Calculated properties

crystal  space group  theory  result
P2O5  Fdd2  DFT-r2SCAN  hole self-trapping energy 1.31 eV; depth of the hole polaron level 2.98 eV
CuNa₇Si₈O₈N₈  P1  r²SCAN+rVV10  hole self-trapping energy 1.23 eV; depth of the hole polaron level 2.35 eV
Ca₂Sb₂O₇  Imma  DFT-r2SCAN  hole self-trapping energy 0.66 eV; depth of the hole polaron level 1.93 eV
Ca₄Al₆O₁₄  R3m  DFT-r2SCAN  hole self-trapping energy 1.64 eV; depth of the hole polaron level 3.21 eV; depth of the small hole polaron state localised on oxygen 3.21 eV
BeV2Si21O48  C2  r²SCAN+rVV10  hole self-trapping energy 1.02 eV; depth of the hole polaron level 2.14 eV
ordered Sr₀.₂₅Ca₀.₇₅TiO₃  Pm  DFT-r2SCAN  hole self-trapping energy 0.47 eV; depth of the hole polaron level 1.31 eV
GaAs₃O₉  P2₁/c  DFT-r2SCAN  hole self-trapping energy 0.94 eV; depth of the hole polaron level 2.43 eV
BeMg₃K₄Te₄Cl₄  P1  DFT-r2SCAN  hole self-trapping energy 0.39 eV; depth of the hole polaron level 1.11 eV